CsK2Sn2Br7 [Imm2] | r2SCAN+rVV10 | absolute value of eQV_zz/h at the potassium nucleus: 2.35 MHz | highest-frequency K NQR line: 1.30 MHz | main component V$_{zz}$ of the EFG tensor at Sn: -9.74 ×10²¹ V/m² | Sn-site field-gradient asymmetry parameter: 0.67
Mg$_3$InGa$_2$ [P4/mmm] | DFT-r2SCAN | absolute value of eQV_zz/h at the gallium nucleus: 13.4 MHz | highest-frequency Ga NQR line: 6.69 MHz
ScMn$_6$In$_6$ [Immm] | DFT-r2SCAN | mean Bader basin volume V$_{Bader}$ of Sc: 13.7 Å³ | mean Bader basin volume V$_{Bader}$ of Mn: 15.3 Å³ | mean Bader basin volume V$_{Bader}$ of In: 24.6 Å³
Ca$_3$MgO$_4$ [Pmmm] | DFT-r2SCAN | elastic constant C$_{44}$: 87.2 GPa | elastic constant C$_{55}$: 80.8 GPa | elastic constant C$_{66}$: 86.5 GPa
RbCdAs [P6$_3$/mmc] | DFT-HSE06 | computed E$_g$: 0.48 eV
ZrTiRh$_2$Sb$_2$ [Pm] | DFT-r2SCAN | energy separation between the two highest valence bands: 0.00 eV
RbCd2InCl6 [C2/c] | r2SCAN+rVV10 | Rb 4p PDOS per atom integrated over occupied states: 6.0 | barycentre of the filled part of the Rb 4p band referenced to the valence band edge E$_v$: -9.77 eV | Cd 4d PDOS per atom integrated over occupied states: 10 | barycentre of the filled part of the Cd 4d band referenced to the valence band edge E$_v$: -7.91 eV | In 5s PDOS per atom integrated over occupied states: 1.9 | barycentre of the filled part of the In 5s band referenced to the valence band edge E$_v$: -1.94 eV
MoSb$_2$S [C2/m] | DFT-r2SCAN | average Bader charge of Mo: 0.88 e | average Bader charge of Sb: -0.05 e | average Bader charge of S: -0.78 e
Tl$_2$CuGeBr$_5$ [Cmc2$_1$] | r2SCAN+rVV10 | ΔE$_{hull}$: 23 meV atom⁻¹ | cohesive energy per atom: 2.95 eV atom⁻¹ | D$_{calc}$: 6.03 g/cm3 | formation energy with SOC: -0.650 eV atom⁻¹
HfPtAu2 [Pmmn] | DFT-r2SCAN | Hf 5d PDOS per atom integrated over occupied states: 3.0 | mean energy of the filled hafnium 5d states measured from the Fermi level: -3.47 eV | Pt 5d PDOS per atom integrated over occupied states: 9.0 | mean energy of the filled platinum 5d states measured from the Fermi level: -3.52 eV | Au 5d PDOS per atom integrated over occupied states: 9.6 | mean energy of the filled gold 5d states measured from the Fermi level: -5.10 eV
Y$_4$InAsTe$_2$ [P2/m] | r2SCAN+rVV10 | lightness (L*): 64 | a*: 1 | b* coordinate in CIELAB colour space: -1 | CIE 1976 a,b chroma: 1
Tl$_2$HgNpBr$_8$ [P2/m] | r2SCAN+U | average Bader charge of Tl: 0.74 e | average Bader charge of Hg: 0.73 e | average Bader charge of Np: 2.18 e | average Bader charge of Br: -0.55 e